First-principles data

cubic Sc2O3 (space group Ia-3), interstitial H, charge -1, atom: Sc with 6 O at 2.07 to 2.26 Å and 1 H at 2.10 Å, 2.1 Å from the defect by PBEsol ΔSCF on r2SCAN geometries (remark: such values missed their lab check, which had only other elements) → ΔEB(Sc 2p) relative to the same site in the perfect lattice -0.39 eV, Sc 2p BE shift referenced to the mean over Sc sites in the pristine host -0.41 eV